{"compound": "MoN", "space_group": "Pnma", "system": "O interstitial defect (Oᵢ), ground-state site, kick-out geometry with O on the N site, O neighbors: 6 Mo and 4 N, matrix N shifted off-lattice, O source gas: O₂", "method": "PBEsol on rescaled r²SCAN geometries", "remark": "not checked against measurements; the defect's cell may have distorted, which slightly raises its energy; the lowest interstitial has a host atom off its site, which may take a high barrier to reach; in the undisturbed crystal it would dissolve less, bind to vacancies much more strongly and perhaps move faster", "solution energy E_sol excluding zero-point energy [eV]": 1.25, "energy of solution corrected for zero-point vibrations using r2SCAN frequencies [eV]": 1.27}
{"compound": "amorphous In-Zn-O with In:Zn = 1:1", "system": "O atom (bonded to 2 In and 2 Zn; 3.39 Å from the defect) at an O vacancy with one H 3.6 Å away (charge -1; as H on metal; the missing O was bonded to 1 In and 3 Zn; the metals nearest to the vacant site are In at 2.0 Å, Zn at 2.1 Å, In at 2.4 Å, In at 2.6 Å and Zn at 3.1 Å)", "method": "r²SCAN", "remark": "such values missed their lab check; a learned potential made the glass; it may ionize in a larger cell; metals trap two of the electrons, and in HSE06 such forms are almost never as stable as charge +1", "NQCC C_Q for ¹⁷O [MHz]": -3.59, "η (EFG)": 0.31}